(001)-oriented monoclinic Pt8PdAl2 surface (space group C2/m, no. 12), 5.9 Å film
functional: DFT-r2SCAN
surface energy: 1.9 J/m2

VWMo2Si8 (space group Cmm2), (010) surface, 3.9 Å film
functional: HISS+SOC
remark: doubtful: it includes the strain energy of another functional's geometry
surface energy: 2.8 J/m2

(111)-oriented cubic Sc6Al2O surface (space group Fm-3m, no. 225), 20.2 Å film
functional: DFT-HSE06
remark: doubtful: it includes the strain energy of another functional's geometry
surface energy: 1.3 J/m2

(010)-oriented monoclinic Cs2SrPb2Se4 surface (space group C2/m, no. 12), 8.6 Å film
functional: DFT-HSE06
surface energy: 0.3 J/m2

(110)-oriented tetragonal Ag9Cu surface (space group P4/mmm, no. 123), 6.1 Å film
functional: MACE-MPA-0 (machine-learned potential)
surface energy: 0.8 J/m2

(110)-oriented tetragonal Sc2Ag3 surface (space group I4/mmm, no. 139), 9.8 Å film
functional: PET-OMat-S (machine-learned potential)
surface energy: 1.0 J/m2

AuHf (space group P4/nmm), (001) surface, 6.3 Å film
functional: DFT (LDA)
remark: doubtful: it includes the strain energy of another functional's geometry
surface energy: 3.2 J/m2

Mg2ZnSi (space group Amm2), (010) surface, 5.8 Å film
functional: DFT-PBEsol
surface energy: 1.0 J/m2

(10-10)-oriented hexagonal LaAg3In2 surface (space group P6_3/mmc, no. 194), 12.4 Å film
functional: PET-OMAD-S (machine-learned potential)
surface energy: 0.9 J/m2

(101)-oriented tetragonal Ti4CoBi2 surface (space group I4/mcm, no. 140), 10.9 Å film
functional: DFT-r2SCAN
remark: doubtful: it includes the strain energy of another functional's geometry
surface energy: 1.6 J/m2

ScPtSn (space group P63mc), (11-20) surface, 9.0 Å film
functional: MACE-MPA-0 (machine-learned potential)
surface energy: 1.2 J/m2

(100)-oriented tetragonal BaMgAg2In surface (space group I-4m2, no. 119), 9.0 Å film
functional: DFT (LDA)
remark: doubtful: it includes the strain energy of another functional's geometry
surface energy: 0.8 J/m2